beta-vanadyl phosphate [Pnma] / r2SCAN / static dielectric constant ε_0: 11
SrCaGe [Pnma], holes / r2SCAN + spin-orbit coupling (remark: The undoped crystal's own electrons and holes change the coefficient by 10 μV/K or more up to 10¹⁸ per cm³ at 600 K and up to 10¹⁹ at 900 K, and the second set's often at heavier doping and lower temperature too. Those values, of which some even have their sign reversed, hang on the gap, and on giving electrons and holes the same relaxation time. r2SCAN usually makes a gap too narrow. HSE06 gives these bands a gap of 0.86 eV) / thermoelectric power (TEP) at 600 K with doping of 1e+18 per cubic centimetre: 643 μV/K / thermoelectric power (TEP) at 600 K with doping of 1e+19 per cubic centimetre: 462 μV/K / thermoelectric power (TEP) at 600 K with doping of 1e+20 per cubic centimetre: 267 μV/K / thermoelectric power (TEP) at 600 K with doping of 1e+21 per cubic centimetre: 99 μV/K
beta-bismuth arsenate, absolute temperature 600 K / r2SCAN / κ_lat (a axis): 1.6 W/m-K / κ_L,b: 1.6 W/m-K / c-axis lattice thermal conductivity: 1.2 W/m-K
rhombohedral K2Mn3(HPO3)4 [R-3m], absolute temperature 300 K / r2SCAN+U / force from third-order IFCs as % of that from second-order IFCs at classical thermal displacements: 15 / Γ_4ph as a percentage of Γ_total for heat-carrying phonons: 17 / wave-like tunneling share of κ_L in percent: 19
orthorhombic BaNb2O6 (barium metaniobate) [Pbam], electrons / r2SCAN + spin-orbit coupling / thermoelectric power (TEP) at 600 K with doping of 1e+18 per cubic centimetre: -679 μV/K / thermoelectric power (TEP) at 600 K with doping of 1e+19 per cubic centimetre: -481 μV/K / thermoelectric power (TEP) at 600 K with doping of 1e+20 per cubic centimetre: -289 μV/K / thermoelectric power (TEP) at 600 K with doping of 1e+21 per cubic centimetre: -132 μV/K
orthorhombic SrHfO3 (strontium hafnate) [Pnma] / r2SCAN / RMS atomic displacement (Sr, a axis, 298 K): 0.088 Å / Sr rms displacement from equilibrium along b, ⟨u_b²⟩^(1/2), at 298 K: 0.084 Å / root-mean-square displacement of strontium along the c axis at 298 K: 0.082 Å / RMS atomic displacement (Hf, a axis, 298 K): 0.054 Å / Hf rms displacement from equilibrium along b, ⟨u_b²⟩^(1/2), at 298 K: 0.055 Å / root-mean-square displacement of hafnium along the c axis at 298 K: 0.054 Å
mcbirneyite (copper(II) orthovanadate), absolute temperature 300 K / r2SCAN / force from third-order IFCs as % of that from second-order IFCs at classical thermal displacements: 17 / Γ_4ph as a percentage of Γ_total for heat-carrying phonons: 20 / wave-like tunneling share of κ_L in percent: 9
orthorhombic YAlC [Cmcm] / r2SCAN + spin-orbit coupling (remark: The undoped crystal's own electrons and holes change the coefficient by 10 μV/K or more up to 10²¹ per cm³ at 300 K, up to 10²¹ at 600 K and up to 10²¹ at 900 K, and the second set's often at heavier doping and lower temperature too. Those values, of which some even have their sign reversed, hang on the overlap, and on giving electrons and holes the same relaxation time. r2SCAN can close a real gap. HSE06 gives these bands no gap) / undoped thermopower at 300 K with ∇T along c: -7 μV/K / undoped thermopower at 600 K with ∇T along c: -12 μV/K / undoped thermopower at 900 K with ∇T along c: -16 μV/K
Sr3Sn2O7 [Cmcm], electrons / r2SCAN + spin-orbit coupling / thermoelectric power (TEP) at 900 K with doping of 1e+18 per cubic centimetre: -530 μV/K / thermoelectric power (TEP) at 900 K with doping of 1e+19 per cubic centimetre: -334 μV/K / thermoelectric power (TEP) at 900 K with doping of 1e+20 per cubic centimetre: -154 μV/K
rhombohedral BiMg2GaO6 [R3] / r2SCAN / centre of the most intense infrared absorption band: 458 cm⁻¹ / integrated molar absorption coefficient of the strongest IR band: 2355 km/mol / combined IR intensity of all vibrational modes: 6841 km/mol / highest polar LO phonon frequency: 663 cm⁻¹
monoclinic Na2Sb2(C2O4)F6 [C2/c] / r2SCAN / RMS atomic displacement (C, a axis, 298 K): 0.116 Å / C rms displacement from equilibrium along b, ⟨u_b²⟩^(1/2), at 298 K: 0.116 Å / root-mean-square displacement of carbon along the c axis at 298 K: 0.158 Å / RMS atomic displacement (O, a axis, 298 K): 0.140 Å / O rms displacement from equilibrium along b, ⟨u_b²⟩^(1/2), at 298 K: 0.124 Å / root-mean-square displacement of oxygen along the c axis at 298 K: 0.196 Å
monoclinic HgNO2 (mercurous nitrite) [P21/c] / r2SCAN+rVV10 / average phonon frequency of the Hg atoms: 72 cm⁻¹ / average phonon frequency of the N atoms: 666 cm⁻¹ / average phonon frequency of the O atoms: 428 cm⁻¹